According to r²SCAN, Rb2CuTaS4 (No. 70) has a magnetic moment of 0.00 μB per atom.
According to r2SCAN+D4, Bi2IBr (No. 12) has a formation energy of -0.44 eV per atom.
At the r²SCAN level, La5Y (P63/mmc) shows a largest atomic moment of 0.50 μB and a size of the spin polarisation at Fermi level of 0.0 %.
According to r2SCAN+rVV10, Ag3CuI3Br (No. 160) has a computed band gap of 1.32 eV.
At the r²SCAN level, sodium lanthanum sulfide (NaLaS2) (No. 194) shows a volume of 26.2 Å³ per atom.
Measurements on FeAsS (P21/c) find a density of 6.07 g/cm³ (arsenopyrite, natural mineral). According to r²SCAN, arsenopyrite iron sulfarsenide has a density of 6.34 g/cm³, an energy above competing phases of 5 meV/atom and a cohesive energy of 3.86 eV/atom.
According to r2SCAN+rVV10, PbNiF8 (No. 2) has a magnetic moment of 0.00 μB per atom.
According to r²SCAN, Ho3TaO7 (No. 20) has a formation energy of -3.76 eV per atom.
According to r²SCAN, Bi2HgSe2Cl4 (No. 14) has a formation energy of -0.85 eV per atom.
At the r²SCAN level, ThBC (No. 63) shows a magnetic moment of 0.00 μB per atom.
At the r2SCAN, of the electrons alone, at long wavelengths level, CsLuO2 (No. 122) shows a refractive index of 1.780 and a birefringence of 0.027.
At the rev-vdW-DF2 level, K4H3(OH) (No. 160) shows a computed band gap of 3.28 eV.